Simulation summary

[r²SCAN+rVV10] monoclinic In2FeSiSe6 in C2, no. 5: mass density = 4.80 g/cc, ΔE vs. competing phases = 26 meV atom⁻¹, cohesive energy Ec = 3.67 eV/atom
[DFT-r2SCAN] monoclinic TiPtCu2 intermetallic in Cm, no. 8: mass density = 11.25 g/cc, ΔE vs. competing phases = 11 meV atom⁻¹, cohesive energy Ec = 5.04 eV/atom, D(EF) = 0.43 per eV per atom
[r²SCAN+rVV10] trigonal Bi4Se5 (bismuth selenide) in P-3m1, no. 164: mass density = 7.69 g/cc, ΔE vs. competing phases = 3 meV atom⁻¹, cohesive energy Ec = 3.04 eV/atom, D(EF) = 0.03 per eV per atom
[DFT-r2SCAN] monoclinic YNbO4 (yttrium niobium oxide) in P2/c, no. 13: mass density = 5.57 g/cc, ΔE vs. competing phases = -109 meV atom⁻¹, cohesive energy Ec = 7.11 eV/atom; vs experimental value: YNbO4 (β-fergusonite, C2/c): density 5.57 g/cm³ (calculated from cell)
[DFT-r2SCAN] monoclinic Ca2CuZn2N3 (calcium copper zinc nitride) in C2/c, no. 15, non-spin-polarized: mass density = 4.52 g/cc, cohesive energy Ec = 3.68 eV/atom
[DFT-r2SCAN] orthorhombic Zr3PtB3 (zirconium platinum boride) in Cmmm, no. 65: mass density = 8.79 g/cc, ΔE vs. competing phases = 67 meV atom⁻¹, cohesive energy Ec = 6.87 eV/atom, D(EF) = 0.30 per eV per atom
[DFT-r2SCAN] tetragonal Hf2Nb3S2 (hafnium niobium sulfide) in I4/mmm, no. 139: mass density = 9.10 g/cc, ΔE vs. competing phases = 65 meV atom⁻¹, cohesive energy Ec = 6.32 eV/atom, D(EF) = 0.66 per eV per atom
[r²SCAN+U+rVV10] trigonal CoSnNbO6 (cobalt tin niobium oxide) in P-31c, no. 163: mass density = 6.46 g/cc, ΔE vs. competing phases = 84 meV atom⁻¹
[DFT-r2SCAN] orthorhombic Zr4TaB2 (zirconium tantalum boride) in Cmc2_1, no. 36: mass density = 7.95 g/cc, ΔE vs. competing phases = 32 meV atom⁻¹, cohesive energy Ec = 6.61 eV/atom, D(EF) = 0.51 per eV per atom
[r²SCAN+rVV10] hexagonal BaCl2: mass density = 4.00 g/cc, ΔE vs. competing phases = -2890 meV atom⁻¹, cohesive energy Ec = 4.64 eV/atom; vs experimental value: BaCl2 (Pnma): cohesive energy 4.42 eV per atom (heats of formation); BaCl2 (orthorhombic, Pnma): density 3.86 g/cm³ (298 K)
[DFT-r2SCAN] monoclinic In3B4 (indium boride) in C2/m, no. 12: mass density = 5.81 g/cc, ΔE vs. competing phases = 102 meV atom⁻¹, cohesive energy Ec = 4.46 eV/atom, D(EF) = 0.22 per eV per atom
[r²SCAN+U] monoclinic Mn2VO5 (manganese vanadium oxide) in C2/c, no. 15: mass density = 4.06 g/cc
[DFT-r2SCAN] hexagonal Zr2Be2Te (zirconium beryllium telluride) in P-6m2, no. 187: mass density = 6.10 g/cc, ΔE vs. competing phases = 13 meV atom⁻¹, cohesive energy Ec = 4.81 eV/atom, D(EF) = 0.73 per eV per atom
[r²SCAN+rVV10] monoclinic Ga2Sn2O5 (gallium tin oxide) in C2/m, no. 12: mass density = 5.50 g/cc, ΔE vs. competing phases = 224 meV atom⁻¹, cohesive energy Ec = 4.65 eV/atom
[DFT-r2SCAN] tetragonal Nb7Ge3 (niobium germanide) in I4/mcm, no. 140: mass density = 8.37 g/cc, ΔE vs. competing phases = 113 meV atom⁻¹, cohesive energy Ec = 6.01 eV/atom, D(EF) = 0.58 per eV per atom
[DFT-r2SCAN] orthorhombic Rb2SrBeH6 (rubidium strontium beryllium hydride) in Pmc2_1, no. 26: mass density = 2.61 g/cc, ΔE vs. competing phases = 72 meV atom⁻¹, cohesive energy Ec = 2.50 eV/atom